When the (11-20) surface of L11 PtPd (t_film = 5.6 Å) is calculated with PBE, the surface energy is 1.80 J/m2.
We ran r2SCAN+SOC on the (11-20) surface of WC-type NbN (P-6m2) (7.3 Å film) (remark: doubtful: it includes the strain energy of another functional's geometry) and found that its surface energy is 3.18 J/m2.